Relaxed structures from a DFT study of a free-standing 1.08 nm thick (0001) film of Os (P63/mmc); 5 atomic layers, with 7.7 O atoms/nm² adsorbed in an ordered layer on the top face

They can include metastable forms, forms that only their symmetry keeps from distorting, and reference structures, such as a clean host or a free molecule. Many lattices were held, and may come from another functional.

A film (1 O and 10 Os atoms), relaxed in PBEsol:
11
Lattice="4.1108 2.3734 0 -1.3703 2.3734 0 0 0 23.6" pbc="T T F"
Os 0.069 3.204 7.594
Os 2.802 3.199 7.589
Os 0.073 1.624 9.664
Os 1.443 3.997 9.66
Os 0.075 3.207 11.827
Os 2.816 3.207 11.799
Os 0.066 1.62 13.992
Os 1.442 3.997 13.965
Os 2.697 3.139 16.146
Os 0.117 3.232 16.108
O -1.269 2.432 17.354

A film (1 O and 10 Os atoms), relaxed in PBEsol:
11
Lattice="4.1108 2.3734 0 -1.3703 2.3734 0 0 0 23.6" pbc="T T F"
Os 1.357 0.817 7.556
Os 2.706 3.178 7.558
Os -0.029 1.6 9.634
Os 2.724 1.607 9.614
Os 1.354 0.816 11.761
Os 2.719 3.186 11.798
Os 2.731 1.611 13.948
Os -0.026 1.601 13.963
Os 1.297 0.783 16.044
Os 2.777 3.219 16.1
O 2.663 1.571 17.305

A film (1 O and 10 Os atoms), relaxed in r2SCAN:
11
Lattice="4.1108 2.3734 0 -1.3703 2.3734 0 0 0 23.6" pbc="T T F"
Os 1.363 0.821 7.535
Os 2.7 3.175 7.537
Os -0.028 1.6 9.62
Os 2.725 1.607 9.596
Os 1.356 0.817 11.756
Os 2.715 3.184 11.797
Os -0.026 1.601 13.973
Os 2.735 1.613 13.957
Os 1.295 0.782 16.06
Os 2.778 3.22 16.123
O 2.661 1.57 17.329
